Calculated properties

Within ωB97M-V//ωB97X-D3(BJ), the gas-phase dissociation Rh(hfac)(cod)⁺ → Rh(hfac)⁺ + cod (cod: 1,5-cyclooctadiene, hfac: hexafluoroacetylacetonato) (remark: not checked against measurements) is found to have a dissociation energy at 0 K of 4.23 eV.
the isolated neutral Li–Kr diatomic system (lowest-energy electronic solution found, classical scattering integral over the repulsive part of the pair potential, energy as E$_{CM}$) was studied in scalar-relativistic r²SCAN (remark: not checked against measurements), where its diffusion cross-section Q⁽¹⁾ at E = 100 eV equals 2.06 Å², its diffusion cross-section Q⁽¹⁾ at E = 300 eV equals 0.991 Å², its diffusion cross-section Q⁽¹⁾ at E = 1000 eV equals 0.395 Å² and its diffusion cross-section Q⁽¹⁾ at E = 3000 eV equals 0.143 Å².
The etch step (*Si)2(*SiF)Si• + CF4(g) → (*Si)2(*SiF)SiF + CF3(g) (the dangling bond taking F from CF4) on Si(100)-(2×1), with one F on each dimer atom (1.18 nm² cell) was studied in transition-state theory on RPBE//r²SCAN+rVV10 (remark: r2SCAN+rVV10 missed its lab check on barriers; its electronic state is in doubt; semilocal DFT tends to lower or remove radicals' barriers), where its log10 of the rate in s⁻¹ at which a free site reacts over the barrier with the gas at 1 Torr, 25 °C equals -17.2, its log10 of the rate in s⁻¹ at which a free site reacts over the barrier with the gas at 1 Torr, 250 °C equals -8.4 and its log10 of the rate in s⁻¹ at which a free site reacts over the barrier with the gas at 1 Torr, 600 °C equals -3.4.
Within r²SCAN+rVV10//rev-vdW-DF2, CH$_{3}$CH(C)NC(CH$_{3}$)NCH(CH)CH$_{3}$(ads) → CH$_{3}$CH(C)NC(CH$_{3}$)N(ads) + CH$_{3}$CHCH(ads) on Co(0001) (remark: not checked against measurements; its magnetic state may differ from rev-vdW-DF2's) is found to have a surface reaction energy ΔE, each adsorbate in its own cell of -0.32 eV.